{"formula": "Al(CH3)3 adsorbed on Al/Ru-terminated RuAl(110)", "xc": "rev-vdW-DF2", "shortest bond from adsorbate Al to surface Ru [Å]": 2.52, "shortest bond from adsorbate Al to surface Al [Å]": 2.68, "shortest bond from adsorbate C to surface Ru [Å]": 2.35, "longest Al-C bond length within the adsorbate [Å]": 2.15}